Simulation summary

PET-OMat-S (machine-learned potential) gives L12 Co3Al a mean atomic volume of 11.4 Å³/atom.
DFT-LDA gives neutral H in an interstitial position (H_i) in Cd2STe (#156) (36-atom cell) a largest atomic shift in the host crystal of 0.977 Å.